Calculated properties

Compound  Symmetry  Functional  Result
Pd₂Cr₃  #69  rMS-RPBEl  density of states within about 0.4 eV of the Fermi energy 1.028 states/eV per atom
AuRbSe₂  #127  DFT-PBEsol  formation energy per atom -0.58 eV per atom